First-principles data

hexagonal niobium telluride (Nb3Te4) (P6_3/m, No. 176), geometry optimized at the r²SCAN level by r²SCAN + Boltzmann transport with a constant mean free path (remark: this method missed its lab check; without dispersion, so weakly bound layers or chains may lie too far apart; so anisotropic that a polycrystal's value can lie far from the mean; numerically unsure, as it hardly conducts in one direction) => apparent carrier concentration from the magnitude of the mean Hall coefficient at 295 K 0.126 ×10²² cm⁻³
amorphous Si3N4 with areal densities of 4.3 × 10¹⁴ NH2/cm² and 4.3 × 10¹⁴ NH/cm², N atom (bonded to 2 C and Ti; one of 3 alike) of intact adsorbed Ti(NMe2)4, coverage 0.86 × 10¹⁴ cm⁻² by PBEsol ΔSCF on r²SCAN+rVV10 geometries (remark: not checked against measurements; one small patch, and a learned potential made the glass; the surface is metastable, as it has a lower form; partly dissociated, with a bond stretched by over 18%; a bond of the surface opens) => N 1s binding energy minus that of N bonded to 2 C and Ti in gas-phase Ti(NMe2)4 -0.51 eV
InGaZnO$_{4}$ (P2/m, no. 10), substitutional Tc impurity at the Ga site, Ga and Zn ordered in rows, charge +3, spin 1/2, about Cs symmetry, nucleus: Zn with 4 O at 1.91 to 2.07 Å, 3.34 Å from the atom with the most spin, mean of 2 alike by HSE06 (remark: the isotropic part lacks core polarization) => zinc-67 hyperfine interaction along the principal axis of weakest coupling 1.33 MHz, intermediate-magnitude principal value of the ⁶⁷Zn hyperfine tensor 1.41 MHz, ⁶⁷Zn principal hyperfine coupling constant (largest in magnitude) 1.79 MHz
gaseous InFI2 by RPBE//r²SCAN+rVV10 (remark: only r2SCAN+rVV10 has a lab check's verdict) => ΔE for 2 monomers → dimer, per dimer -1.27 eV